Computed values

Zr₄Be₄Si₃C [P-6m2, no. 187] by a learned potential, on a structure that the potential relaxed and DFT didn't → volume by a learned potential, on a structure that it relaxed and DFT didn't 13.32 Å³ per atom, formation energy by a learned potential, on a structure that it relaxed and DFT didn't -0.674 eV per atom, energy above rivals by a learned potential, on a structure that it relaxed and DFT didn't 82 meV per atom
NaZnNi2O4 [R-3m] by a learned potential, on a structure that the potential relaxed and DFT didn't → volume by a learned potential, on a structure that it relaxed and DFT didn't 9.57 Å³ per atom, formation energy by a learned potential, on a structure that it relaxed and DFT didn't -1.394 eV per atom, energy above rivals by a learned potential, on a structure that it relaxed and DFT didn't 66 meV per atom
K4In13Bi10 [I-43m] by a learned potential, on a structure that the potential relaxed and DFT didn't → volume by a learned potential, on a structure that it relaxed and DFT didn't 35.63 Å³ per atom, formation energy by a learned potential, on a structure that it relaxed and DFT didn't -0.125 eV per atom, energy above rivals by a learned potential, on a structure that it relaxed and DFT didn't 41 meV per atom
MgNi₂B₂ [I4/mmm, no. 139] by a learned potential, on a structure that the potential relaxed and DFT didn't → volume by a learned potential, on a structure that it relaxed and DFT didn't 9.83 Å³ per atom, formation energy by a learned potential, on a structure that it relaxed and DFT didn't -0.229 eV per atom, energy above rivals by a learned potential, on a structure that it relaxed and DFT didn't 94 meV per atom
Ni₄Be₃Si₃ [P3m1, no. 156] by a learned potential, on a structure that the potential relaxed and DFT didn't → volume by a learned potential, on a structure that it relaxed and DFT didn't 10.90 Å³ per atom, formation energy by a learned potential, on a structure that it relaxed and DFT didn't -0.419 eV per atom, energy above rivals by a learned potential, on a structure that it relaxed and DFT didn't 20 meV per atom
MgAl₄S₇ [P6₃, no. 173] by a learned potential, on a structure that the potential relaxed and DFT didn't → volume by a learned potential, on a structure that it relaxed and DFT didn't 20.56 Å³ per atom, formation energy by a learned potential, on a structure that it relaxed and DFT didn't -1.180 eV per atom, energy above rivals by a learned potential, on a structure that it relaxed and DFT didn't 230 meV per atom
Sc₂B₂S [R-3m, no. 166] by a learned potential, on a structure that the potential relaxed and DFT didn't → volume by a learned potential, on a structure that it relaxed and DFT didn't 12.69 Å³ per atom, formation energy by a learned potential, on a structure that it relaxed and DFT didn't -1.311 eV per atom, energy above rivals by a learned potential, on a structure that it relaxed and DFT didn't 59 meV per atom
RuZn₂ [I4/mmm, no. 139] by a learned potential, on a structure that the potential relaxed and DFT didn't → volume by a learned potential, on a structure that it relaxed and DFT didn't 13.67 Å³ per atom, formation energy by a learned potential, on a structure that it relaxed and DFT didn't 0.008 eV per atom, energy above rivals by a learned potential, on a structure that it relaxed and DFT didn't 149 meV per atom
SrY₂Pt [P-6m2, no. 187] by a learned potential, on a structure that the potential relaxed and DFT didn't → volume by a learned potential, on a structure that it relaxed and DFT didn't 33.51 Å³ per atom, formation energy by a learned potential, on a structure that it relaxed and DFT didn't -0.437 eV per atom, energy above rivals by a learned potential, on a structure that it relaxed and DFT didn't 264 meV per atom
Zr₃ZnAl [Cmmm, no. 65] by a learned potential, on a structure that the potential relaxed and DFT didn't → volume by a learned potential, on a structure that it relaxed and DFT didn't 19.55 Å³ per atom, formation energy by a learned potential, on a structure that it relaxed and DFT didn't -0.298 eV per atom, energy above rivals by a learned potential, on a structure that it relaxed and DFT didn't 51 meV per atom
NaZr₂H₆ [P-3m1, no. 164] by a learned potential, on a structure that the potential relaxed and DFT didn't → volume by a learned potential, on a structure that it relaxed and DFT didn't 9.40 Å³ per atom, formation energy by a learned potential, on a structure that it relaxed and DFT didn't -0.299 eV per atom, energy above rivals by a learned potential, on a structure that it relaxed and DFT didn't 164 meV per atom
CsPb₃Sn₂ [P-3m1, no. 164] by a learned potential, on a structure that the potential relaxed and DFT didn't → volume by a learned potential, on a structure that it relaxed and DFT didn't 34.28 Å³ per atom, formation energy by a learned potential, on a structure that it relaxed and DFT didn't -0.096 eV per atom, energy above rivals by a learned potential, on a structure that it relaxed and DFT didn't 57 meV per atom
CsPtTl [P4/nmm, no. 129] by a learned potential, on a structure that the potential relaxed and DFT didn't → volume by a learned potential, on a structure that it relaxed and DFT didn't 35.61 Å³ per atom, formation energy by a learned potential, on a structure that it relaxed and DFT didn't -0.064 eV per atom, energy above rivals by a learned potential, on a structure that it relaxed and DFT didn't 75 meV per atom
TcRuAl₂ [P4/mmm, no. 123] by a learned potential, on a structure that the potential relaxed and DFT didn't → volume by a learned potential, on a structure that it relaxed and DFT didn't 13.69 Å³ per atom, formation energy by a learned potential, on a structure that it relaxed and DFT didn't -0.512 eV per atom, energy above rivals by a learned potential, on a structure that it relaxed and DFT didn't 84 meV per atom
YSc₅Pd₄ [P4/mmm, no. 123] by a learned potential, on a structure that the potential relaxed and DFT didn't → volume by a learned potential, on a structure that it relaxed and DFT didn't 19.66 Å³ per atom, formation energy by a learned potential, on a structure that it relaxed and DFT didn't -0.730 eV per atom, energy above rivals by a learned potential, on a structure that it relaxed and DFT didn't 57 meV per atom
LaYBiO2 [C2/m] by a learned potential, on a structure that the potential relaxed and DFT didn't → volume by a learned potential, on a structure that it relaxed and DFT didn't 21.38 Å³ per atom, formation energy by a learned potential, on a structure that it relaxed and DFT didn't -2.980 eV per atom, energy above rivals by a learned potential, on a structure that it relaxed and DFT didn't 6 meV per atom
ScBeH [Cmcm, no. 63] by a learned potential, on a structure that the potential relaxed and DFT didn't → volume by a learned potential, on a structure that it relaxed and DFT didn't 11.14 Å³ per atom, formation energy by a learned potential, on a structure that it relaxed and DFT didn't -0.306 eV per atom, energy above rivals by a learned potential, on a structure that it relaxed and DFT didn't 127 meV per atom
TaPt₂Zn [I4/mmm, no. 139] by a learned potential, on a structure that the potential relaxed and DFT didn't → volume by a learned potential, on a structure that it relaxed and DFT didn't 15.08 Å³ per atom, formation energy by a learned potential, on a structure that it relaxed and DFT didn't -0.561 eV per atom, energy above rivals by a learned potential, on a structure that it relaxed and DFT didn't 118 meV per atom
NaNb₃B₈ [P6/mmm, no. 191] by a learned potential, on a structure that the potential relaxed and DFT didn't → volume by a learned potential, on a structure that it relaxed and DFT didn't 9.24 Å³ per atom, formation energy by a learned potential, on a structure that it relaxed and DFT didn't -0.538 eV per atom, energy above rivals by a learned potential, on a structure that it relaxed and DFT didn't 51 meV per atom
MgB2O4 [P4/mbm] by a learned potential, on a structure that the potential relaxed and DFT didn't → volume by a learned potential, on a structure that it relaxed and DFT didn't 11.56 Å³ per atom, formation energy by a learned potential, on a structure that it relaxed and DFT didn't -2.727 eV per atom, energy above rivals by a learned potential, on a structure that it relaxed and DFT didn't 175 meV per atom
Nb₂P₈O₂₅ [R-3, no. 148] by a learned potential, on a structure that the potential relaxed and DFT didn't → volume by a learned potential, on a structure that it relaxed and DFT didn't 13.00 Å³ per atom, formation energy by a learned potential, on a structure that it relaxed and DFT didn't -2.366 eV per atom, energy above rivals by a learned potential, on a structure that it relaxed and DFT didn't 85 meV per atom
Lu₈YNi [P-6m2, no. 187] by a learned potential, on a structure that the potential relaxed and DFT didn't → volume by a learned potential, on a structure that it relaxed and DFT didn't 27.66 Å³ per atom, formation energy by a learned potential, on a structure that it relaxed and DFT didn't -0.026 eV per atom, energy above rivals by a learned potential, on a structure that it relaxed and DFT didn't 82 meV per atom
Zr3V2Si3B [P63/mcm] by a learned potential, on a structure that the potential relaxed and DFT didn't → volume by a learned potential, on a structure that it relaxed and DFT didn't 15.07 Å³ per atom, formation energy by a learned potential, on a structure that it relaxed and DFT didn't -0.781 eV per atom, energy above rivals by a learned potential, on a structure that it relaxed and DFT didn't 89 meV per atom